{"formula": "ScNbN2 (10-14)", "sg": "R-3m, rhombohedral", "xc": "RPBE", "adsorption energy of atomic hydrogen at the GGA-RPBE level [eV]": 0.28}